First-principles data

With DFT (PBE), we obtain for a V_Hf^0 center in ordered Hf0.5Zr0.5O2 (space group P-4m2) (supercell of 24 atoms) an average outward breathing displacement of the defect's nearest neighbours of 0.113 Å and a maximum displacement of a host atom from its unrelaxed position of 0.204 Å. Calculations on a V_Ti^0 center in ordered Zr0.75Ti0.25N (space group Pmmm) (supercell of 32 atoms) with DFT (PBE) yield an average outward breathing displacement of the defect's nearest neighbours of 0.103 Å and a maximum displacement of a host atom from its unrelaxed position of 0.135 Å. With DFT (PBEsol), we obtain for a Vac_V^0 center in LiMgVO4 (space group Cmcm) (supercell of 28 atoms) an average outward breathing displacement of the defect's nearest neighbours of 0.065 Å and a maximum displacement of a host atom from its unrelaxed position of 0.409 Å. With r2SCAN meta-GGA, we obtain for a neutral Zn vacancy (site 3 of 3) in Zn3TeO6 (space group R3) (40-atom cell) an average outward breathing displacement of the defect's nearest neighbours of 0.147 Å and a maximum displacement of a host atom from its unrelaxed position of 0.162 Å. With DFT (PBEsol), we obtain for a V_Zr^0 center in C15 ZrW2 (supercell of 24 atoms) an average outward breathing displacement of the defect's nearest neighbours of -0.009 Å and a maximum displacement of a host atom from its unrelaxed position of 0.023 Å. Calculations on a neutral As vacancy (next to 2 Ga and 2 In) in InGa3As4 (space group Amm2) (32-atom cell) with r2SCAN meta-GGA yield an average outward breathing displacement of the defect's nearest neighbours of -0.250 Å and a maximum displacement of a host atom from its unrelaxed position of 0.562 Å. Calculations on a V_O^0 center in ordered Mg0.5Zn0.5O (space group R-3m) (supercell of 28 atoms) with DFT (PBE) yield an average outward breathing displacement of the defect's nearest neighbours of -0.072 Å and a maximum displacement of a host atom from its unrelaxed position of 0.253 Å. Calculations on a neutral Al vacancy in alpha-LiAlO2 (space group R-3m) (28-atom cell) with DFT (PBEsol) yield an average outward breathing displacement of the defect's nearest neighbours of 0.124 Å and a maximum displacement of a host atom from its unrelaxed position of 0.139 Å. Calculations on a V_W^0 center (site 1 of 2) in W2Mo2S5Se3 (space group P3m1) (supercell of 36 atoms) with r2SCAN+D3(BJ) yield an average outward breathing displacement of the defect's nearest neighbours of 0.080 Å and a maximum displacement of a host atom from its unrelaxed position of 0.154 Å. Calculations on an Al_As^0 center (site 1 of 3) in ordered Ga0.125Al0.875As (space group C2/m) (supercell of 32 atoms) with DFT (PBEsol) yield an average outward breathing displacement of the defect's nearest neighbours of 0.081 Å and a maximum displacement of a host atom from its unrelaxed position of 0.331 Å. With DFT (PBEsol), we obtain for a Pd_Na^0 center in Na2PdC2 (space group P-3m1) (biaxially strained by -2% in the (0001) plane (ordered-cell indices), supercell of 30 atoms) an average outward breathing displacement of the defect's nearest neighbours of -0.332 Å and a maximum displacement of a host atom from its unrelaxed position of 0.346 Å. Calculations on a neutral Ge vacancy in GeSi7 (space group I-42m) (32-atom cell) with r2SCAN meta-GGA yield an average outward breathing displacement of the defect's nearest neighbours of -0.023 Å and a maximum displacement of a host atom from its unrelaxed position of 0.071 Å. With r2SCAN meta-GGA, we obtain for a V_Ti^0 center (site 2 of 4) in ordered Hf0.125Ti0.875Si (space group Fmmm) (supercell of 32 atoms) an average outward breathing displacement of the defect's nearest neighbours of -0.057 Å and a maximum displacement of a host atom from its unrelaxed position of 0.196 Å. Calculations on a V_Sb^0 center in Li2PtSb (space group F-43m) (supercell of 32 atoms) with DFT (PBE) yield an average outward breathing displacement of the defect's nearest neighbours of -0.377 Å and a maximum displacement of a host atom from its unrelaxed position of 0.899 Å. Calculations on a V_S^0 center in TaSSe (space group P63mc) (supercell of 24 atoms) with PBE+D3(BJ) yield an average outward breathing displacement of the defect's nearest neighbours of 0.213 Å and a maximum displacement of a host atom from its unrelaxed position of 0.402 Å. Calculations on a Cr_Si^0 center in CrSi2 (chromium disilicide) (space group I4/mmm) (supercell of 27 atoms) with DFT (PBE) yield an average outward breathing displacement of the defect's nearest neighbours of 0.008 Å and a maximum displacement of a host atom from its unrelaxed position of 0.041 Å.